Calculated properties

We ran r²SCAN on Bi2PoTe2 (C2/m) (temperature: 300, doping: 20) and found that its complexity factor with 10²⁰ electrons per cm³ at 300 K is 4.4, its complexity factor with 10²⁰ holes per cm³ at 300 K is 11.9, its ratio of the best axis's peak power factor with holes at 300 K to the worst axis's at that doping is 3.4 and its two-signed Seebeck coefficient at 300 K is 0.0 μV/K.